{"formula": "orthorhombic MgZnSnO4", "sg": "Pmma, #51", "xc": "PBE", "calculated minimum direct energy gap [eV]": 1.381}
{"formula": "hexagonal Sc2GaAlO6", "sg": "P-6m2, #187", "case": "(11-20)-plane biaxial strain: -2.4%", "xc": "PBE", "calculated minimum direct energy gap [eV]": 3.649}
{"formula": "WMo3S5Se3", "sg": "Pm", "xc": "PBE", "calculated minimum direct energy gap [eV]": 1.266}
{"formula": "BiInS3", "case": "two-dimensional crystal", "xc": "LDA", "remark": "doubtful: the gap is so narrow that the bands may be crossed or inverted", "calculated minimum direct energy gap [eV]": 0.812}